PBEsol on HSE06 geometries gives Rh on Al's site in alpha-Al2O3 in R-3c (charge -2, spin 1, about C3 symmetry, nucleus: Rh with 6 O at 2.13 to 2.27 Å, part of the defect and with the most spin) (remark: transition-metal guests' couplings missed their lab check; the orbital term is left out, and may be large) an isotropic ¹⁰³Rh hyperfine coupling a of 42.1 MHz and an axial ¹⁰³Rh hyperfine coupling b (A∥ = a + 2b) of 1.46 MHz.
PBEsol on HSE06 geometries predicts that the Rh$_\text{Sn}$ defect in rutile stannic oxide in P4$_{2}$/mnm, #136 (charge +1, spin 1, about D2h symmetry, nucleus: Rh with 6 O at 1.94 to 1.96 Å, part of the defect and with the most spin) (remark: transition-metal guests' couplings missed their lab check; the orbital term is left out, and may be large) has an isotropic ¹⁰³Rh hyperfine coupling a of 23.8 MHz and an axial ¹⁰³Rh hyperfine coupling b (A∥ = a + 2b) of -9.25 MHz.